Simulation summary

DFT (r2SCAN) run on orthorhombic B2C4K [Amm2] finished: energy of formation = -0.03 eV/atom
DFT (r2SCAN) run on orthorhombic GaMg [Cmcm] finished: energy of formation = -0.17 eV/atom; vs experimental value: GaMg (I41/a): formation enthalpy -21.07 kJ/mol (derived from measured fusion and liquid mixing enthalpies, fusion and mixing calorimetry)
DFT (r2SCAN) run on tetragonal MoNb2O7 [I-4m2] finished: energy of formation = -2.56 eV/atom
hybrid DFT (HSE06) run on tetragonal CdIK [P4/nmm] finished: energy of formation = -0.74 eV/atom
DFT (r2SCAN) run on monoclinic KOPRb2S3 [Cm] finished: energy of formation = -1.46 eV/atom
DFT (r2SCAN) run on tetragonal Al2B9Th2 [I4/mmm] finished: energy of formation = -0.46 eV/atom
DFT (r2SCAN) run on cubic AlGa3 [Pm-3m] finished: energy of formation = 0.13 eV/atom
DFT (r2SCAN) run on cubic Na3O3Sb [I-43m] finished: energy of formation = -1.70 eV/atom